Computed values

With r2SCAN, we obtain for a Ga atom (bonded to 4 O; 2.96 Å from the defect) at interstitial H (charge -1; as H on metal; nearest metals Zn at 1.6 Å, In at 1.9 Å, Zn at 2.6 Å, Ga at 3.0 Å and In at 3.3 Å) in amorphous InGaZnO$_4$ (a-InGaZnO$_4$) (remark: not checked against measurements; a learned potential made the glass; usually not the lowest form at this charge; without the cell's charged background, about 0.2 eV higher per unit of positive charge; with the core hole its sign may differ) an initial-state gallium 1s core-electron binding energy minus its mean value in the film without defects of 0.00 eV and an initial-state chemical shift of the Ga 1s XPS binding energy from the same atom's defect-free value of -0.14 eV.